| formula | symmetry | case | method | result |
|---|---|---|---|---|
| HfMoTe₄ | - | isolated sheet | PBEsol | mean distance to the nearest neighbour 2.761 Å; height between the outermost atoms 3.868 Å; lattice constant a 3.632 Å; lattice constant b 6.244 Å; mean distance from the Hf site to its 6 nearest neighbours 2.847 Å |
| InGaTe₂ | - | isolated sheet | PBE | mean distance to the nearest neighbour 2.675 Å; height between the outermost atoms 5.348 Å; lattice constant a 4.234 Å; lattice constant b 7.356 Å; mean distance from the Te site to its 3 nearest neighbours 2.791 Å |
| ScInY₂O₆ | R3, rhombohedral | -3% biaxial strain in (101̄0), no Poisson relaxation | PBEsol | mean distance to the nearest neighbour 2.079 Å; shortest distance from In to its first shell of neighbours 2.083 Å; longest distance from In to its first shell of neighbours 2.227 Å |
| MgCuZn₂O₄ | P3m1, trigonal | in the unit cell of MgCdZn₂O₄ | PBEsol | mean distance to the nearest neighbour 2.014 Å; mean distance from the Cu site to its 4 nearest neighbours 2.026 Å |
| ZnIn2Se4 | Aem2 | +2.4% biaxial strain in the (001) plane, other dimensions held | PBEsol | mean distance to the nearest neighbour 2.538 Å; shortest distance from Se to its first shell of neighbours 2.467 Å; longest distance from Se to its first shell of neighbours 2.665 Å |
| Ta6Co7 | R-3m | +4.5% shear strain between [11-20] and [1-100] | PBEsol | mean distance to the nearest neighbour 2.470 Å; shortest distance from Ta to its first shell of neighbours 2.573 Å; longest distance from Ta to its first shell of neighbours 3.164 Å |
| Mg₄GeSiO₈ | F4̄3m, cubic | in the unit cell of Mg₄PbSiO₈ | PBEsol | mean distance to the nearest neighbour 1.866 Å; mean distance from the Ge site to its 4 nearest neighbours 1.820 Å |
| silver chromium diselenide (AgCrSe₂) | R3̄m, rhombohedral | in the unit cell of NaCrSe₂ | PBE | mean distance to the nearest neighbour 2.685 Å; mean distance from the Ag site to its 6 nearest neighbours 2.963 Å |
| Sc6HgAlC2 | P4/mmm | -2.25% biaxial strain in the (001) plane, other dimensions held | PBEsol | mean distance to the nearest neighbour 2.374 Å; shortest distance from Hg to its first shell of neighbours 3.083 Å; longest distance from Hg to its first shell of neighbours 3.148 Å |
| tetragonal barium metatitanate | P4mm, tetragonal | +1.5% biaxial strain in (001), no Poisson relaxation | PBEsol | mean distance to the nearest neighbour 2.101 Å; shortest distance from O to its first shell of neighbours 1.841 Å; longest distance from O to its first shell of neighbours 2.014 Å |
| FeB-type hafnium monosilicide | Pnma, orthorhombic | [100] axis strained by +1%, remaining dimensions unchanged | PBE | mean distance to the nearest neighbour 2.594 Å; shortest distance from Hf to its first shell of neighbours 2.712 Å; longest distance from Hf to its first shell of neighbours 2.913 Å |
| RuPdSi₂ | P2₁, monoclinic | in the unit cell of RuNiSi₂ | PBEsol | mean distance to the nearest neighbour 2.399 Å; mean distance from the Pd site to its 13 nearest neighbours 2.620 Å |
| Hg₂ZnS₃ | P3m1, trigonal | in the unit cell of Cd₂ZnS₃ | PBE | mean distance to the nearest neighbour 2.452 Å; mean distance from the Hg site to its 4 nearest neighbours 2.551 Å |
| MoZr2N3 | P-3m1 | on the lattice of HfZr2N3 | LDA | mean distance to the nearest neighbour 2.240 Å; mean distance from the Mo site to its 6 nearest neighbours 2.209 Å |
| In₄CN₃ | Pm3̄m, cubic | in the unit cell of Hf₄CN₃ | PBEsol | mean distance to the nearest neighbour 2.260 Å; mean distance from the In site to its 6 nearest neighbours 2.260 Å |
| FeCoF4 | Cmmm | -2.4% uniaxial strain along [010], other dimensions held | PBE | mean distance to the nearest neighbour 2.003 Å; shortest distance from Fe to its first shell of neighbours 2.008 Å; longest distance from Fe to its first shell of neighbours 2.088 Å |
| Pb₂TiTaO₆ | P4/mmm, tetragonal | [110] axis strained by +1.6%, remaining dimensions unchanged | PBE | mean distance to the nearest neighbour 2.167 Å; shortest distance from Ti to its first shell of neighbours 2.033 Å; longest distance from Ti to its first shell of neighbours 2.034 Å |
| CaCo2O4 | Cmcm | -2.25% biaxial strain in the (001) plane, other dimensions held | LDA | mean distance to the nearest neighbour 1.901 Å; shortest distance from Co to its first shell of neighbours 1.826 Å; longest distance from Co to its first shell of neighbours 2.007 Å |
| InTe₂ | P3̄m1, trigonal | +2% biaxial strain in (001), no Poisson relaxation | PBE | mean distance to the nearest neighbour 3.059 Å; shortest distance from In to its first shell of neighbours 3.059 Å; longest distance from In to its first shell of neighbours 3.059 Å |
| magnesium monoxide (MgO) | Cmc2₁, orthorhombic | in the unit cell of CoO | PBE | mean distance to the nearest neighbour 1.940 Å; mean distance from the Mg site to its 4 nearest neighbours 1.948 Å |
| InGa₅N₆ | Cm, monoclinic | [001] axis strained by +3%, remaining dimensions unchanged | r2SCAN | mean distance to the nearest neighbour 1.977 Å; shortest distance from N to its first shell of neighbours 1.925 Å; longest distance from N to its first shell of neighbours 2.176 Å |
| bismuth thiobromide (BiSBr) | - | isolated sheet, biaxially strained in plane by +0.75% | PBEsol | mean distance to the nearest neighbour 2.826 Å; height between the outermost atoms 6.400 Å; shortest distance from Bi to its first shell of neighbours 2.791 Å; longest distance from Bi to its first shell of neighbours 2.896 Å |
| germanium(II) sulfide (GeS) | - | isolated sheet | PBE | mean distance to the nearest neighbour 2.424 Å; height between the outermost atoms 2.569 Å; lattice constant a 3.636 Å; lattice constant b 4.522 Å; mean distance from the Ge site to its 3 nearest neighbours 2.448 Å |
| Sn₂GeSi | C2/m, monoclinic | +4.5% biaxial strain in (100), no Poisson relaxation | PBE | mean distance to the nearest neighbour 2.618 Å; shortest distance from Sn to its first shell of neighbours 2.735 Å; longest distance from Sn to its first shell of neighbours 2.967 Å |